Calculated properties

Formula  System  Theory  Remark  Adsorption energy (negative values indicate binding) [eV]
Ir(MeCp)(cod) adsorbed on Ir(111) precovered with 7.4 O per nm²  1.61 nm² cell, cod: 1,5-cyclooctadiene  RPBE//rev-vdW-DF2  the same calculation in rev-vdW-DF2 missed its lab check on clean surfaces; includes a transfer of charge that depends on the cell, and is probably overstated  0.19